Crystal & Case & Method & Remark & Core-level Rh 3d5/2 binding energy (from the Fermi level, calibrated to one measured line) [eV] & Core-level Rh 3d5/2 binding-energy shift (relative to the substrate's own line) [eV] & Initial-state part of the Rh 3d5/2 shift (relative to the substrate's own line) [eV] & Final-state (screening) part of the Rh 3d5/2 shift (relative to the substrate's own line) [eV] \\
\hline
bare Rh(111) & surface Rh atom (bonded to 9 Rh, and to C of the adsorbate; 0.2 Å above the adsorbate-free surface's top heavy atom; one of 2 alike) beside the adsorbed product of the step ZnEt* → Zn* + Et* (earlier: ZnEt2 dissociates at its bond to Et), coverage 1.01 per nm² & r2SCAN ΔSCF on r2SCAN+rVV10 geometries & its lab check passed, but had no case like this; the product may have lower forms & 307.10 & -0.12 & -0.38 & 0.26 \\